trigonal Al₂CuTi₃ (P3m1, trigonal) was studied in EAM (force field), where its Hill shear modulus equals 26.13 GPa, its VRH Young's modulus equals 70.77 GPa, its single-crystal elastic constant C11 equals 125.2 GPa, its single-crystal elastic constant C12 equals 73.80 GPa, its single-crystal elastic constant C13 equals 46.83 GPa and its single-crystal elastic constant C33 equals 143.5 GPa.
CaAl2As2 (R-3m) was studied in GGA-PBEsol, where its Hill shear modulus equals 39.90 GPa, its VRH Young's modulus equals 98.49 GPa, its single-crystal elastic constant C11 equals 125.6 GPa, its single-crystal elastic constant C12 equals 29.63 GPa, its single-crystal elastic constant C13 equals 34.32 GPa and its single-crystal elastic constant C33 equals 108.9 GPa.
Within GGA-PBEsol, tetragonal AgGaHg₂Se₄ (I4̄2m, tetragonal) is found to have a Hill shear modulus of 16.28 GPa, a VRH Young's modulus of 44.49 GPa, a single-crystal elastic constant C11 of 69.32 GPa, a single-crystal elastic constant C12 of 49.70 GPa, a single-crystal elastic constant C13 of 49.11 GPa and a single-crystal elastic constant C33 of 65.83 GPa.
tetragonal P₂YZr (P4/mmm, tetragonal) was studied in MACE-MPA-0 (machine-learned potential), where its Hill shear modulus equals 76.89 GPa, its VRH Young's modulus equals 187.2 GPa, its single-crystal elastic constant C11 equals 203.0 GPa, its single-crystal elastic constant C12 equals 99.57 GPa, its single-crystal elastic constant C13 equals 28.26 GPa and its single-crystal elastic constant C33 equals 274.1 GPa.
Within SevenNet-0 (machine-learned potential), MgCu2SiS2Se2 (Fmm2) is found to have a Hill shear modulus of 20.11 GPa, a VRH Young's modulus of 54.65 GPa, a polycrystalline Poisson's ratio ν (Hill average) of 0.359, a polycrystalline longitudinal sound velocity of 4.758 km s⁻¹, a vt (polycrystal) of 2.232 km s⁻¹ and a Debye characteristic temperature from elastic data of 272.6 K.
Within PET-MAD-S 1.6 (machine-learned potential), BaSnTe2 (R-3m) is found to have a Hill shear modulus of 20.23 GPa, a VRH Young's modulus of 50.86 GPa, a single-crystal elastic constant C11 of 58.31 GPa, a single-crystal elastic constant C12 of 16.30 GPa, a single-crystal elastic constant C13 of 27.64 GPa and a single-crystal elastic constant C33 of 55.02 GPa.
Within EAM (force field), Ni5PtCo2 (I4/mmm) is found to have a Hill shear modulus of 73.83 GPa, a VRH Young's modulus of 196.7 GPa, a maximum zone-centre phonon frequency ω_max of the modelled cell of 308.1 1/cm, a Ni₃Co–Pt₃Co mixing energy (Pm3̄m endmembers as reference) of -40.97 meV atom⁻¹, a polycrystalline Poisson's ratio ν (Hill average) of 0.332 and a polycrystalline longitudinal sound velocity of 5.109 km s⁻¹.
orthorhombic MgO₆PbTi₂ (Pmm2, orthorhombic) was studied in GGA-PBEsol, where its Hill shear modulus equals 23.96 GPa, its VRH Young's modulus equals 64.01 GPa, its polycrystalline Poisson's ratio ν (Hill average) equals 0.336, its polycrystalline longitudinal sound velocity equals 4.179 km s⁻¹ and its vt (polycrystal) equals 2.078 km s⁻¹.
Within PET-MAD-S 1.6 (machine-learned potential), monoclinic AsPbSbZn (Cc, monoclinic) is found to have a Hill shear modulus of 22.56 GPa, a VRH Young's modulus of 58.48 GPa, a polycrystalline Poisson's ratio ν (Hill average) of 0.296, a polycrystalline longitudinal sound velocity of 3.438 km s⁻¹, a vt (polycrystal) of 1.851 km s⁻¹ and a Debye characteristic temperature from elastic data of 198.9 K.
orthorhombic CsI₂Li (Immm, orthorhombic) was studied in GGA-PBEsol, where its Hill shear modulus equals 5.11 GPa, its VRH Young's modulus equals 13.50 GPa, its polycrystalline Poisson's ratio ν (Hill average) equals 0.321, its polycrystalline longitudinal sound velocity equals 2.202 km s⁻¹, its vt (polycrystal) equals 1.130 km s⁻¹ and its Debye characteristic temperature from elastic data equals 109.4 K.
tetragonal Pt₃Ta (P4/mmm, tetragonal) was studied in PET-MAD-S 1.6 (machine-learned potential), where its Hill shear modulus equals 87.06 GPa, its VRH Young's modulus equals 231.5 GPa, its single-crystal elastic constant C11 equals 353.4 GPa, its single-crystal elastic constant C12 equals 134.2 GPa, its single-crystal elastic constant C13 equals 174.8 GPa and its single-crystal elastic constant C33 equals 366.0 GPa.
cubic AlMoNiW (F4̄3m, cubic) was studied in EAM (force field), where its Hill shear modulus equals 48.27 GPa, its VRH Young's modulus equals 130.3 GPa, its single-crystal elastic constant C11 equals 184.6 GPa, its single-crystal elastic constant C12 equals 124.1 GPa, its single-crystal elastic constant C44 equals 66.01 GPa and its polycrystalline Poisson's ratio ν (Hill average) equals 0.349.
trigonal InN₆Sc₄Y (P3m1, trigonal) was studied in PET-OMAD-S (machine-learned potential), where its Hill shear modulus equals 129.2 GPa, its VRH Young's modulus equals 316.2 GPa, its single-crystal elastic constant C11 equals 379.5 GPa, its single-crystal elastic constant C12 equals 102.7 GPa, its single-crystal elastic constant C13 equals 93.74 GPa and its single-crystal elastic constant C33 equals 377.6 GPa.
trigonal Al₂Ru₇ (P3̄m1, trigonal) was studied in PET-OMat-S (machine-learned potential), where its Hill shear modulus equals 92.28 GPa, its VRH Young's modulus equals 244.9 GPa, its single-crystal elastic constant C11 equals 402.7 GPa, its single-crystal elastic constant C12 equals 189.0 GPa, its single-crystal elastic constant C13 equals 134.5 GPa and its single-crystal elastic constant C33 equals 406.9 GPa.
trigonal Al₃GaIn₂N₆ (P3m1, trigonal) was studied in PET-OMat-S (machine-learned potential), where its Hill shear modulus equals 85.29 GPa, its VRH Young's modulus equals 216.5 GPa, its single-crystal elastic constant C11 equals 272.6 GPa, its single-crystal elastic constant C12 equals 98.04 GPa, its single-crystal elastic constant C13 equals 88.23 GPa and its single-crystal elastic constant C33 equals 314.1 GPa.
Within PET-OMAD-S (machine-learned potential), orthorhombic Ag₃W (Pmmm, orthorhombic) is found to have a Hill shear modulus of 47.05 GPa, a VRH Young's modulus of 128.5 GPa, a polycrystalline Poisson's ratio ν (Hill average) of 0.366, a polycrystalline longitudinal sound velocity of 4.137 km s⁻¹, a vt (polycrystal) of 1.903 km s⁻¹ and a Debye characteristic temperature from elastic data of 252.2 K.